Calculated properties

## reduced-density amorphous InGaZnO4 (ρ = 4.75 g cm⁻³), O atom (bonded to 1 In, 1 Ga and 1 Zn; 3.20 Å from the defect) at interstitial H (charge +1; as a hydroxyl; nearest metals Ga at 2.5 Å, Ga at 2.5 Å, Zn at 2.6 Å, In at 2.9 Å and In at 3.2 Å)
r2SCAN meta-GGA results
remark: not checked against measurements; a learned potential made the glass; the structure isn't a minimum in HSE06; without the cell's charged background, about 0.2 eV higher per unit of positive charge; with the core hole its sign may differ
initial-state O 1s binding-energy shift (relative to its element's mean in the defect-free film): 0.32 eV
initial-state O 1s binding-energy shift (relative to the same atom without the defect): 0.49 eV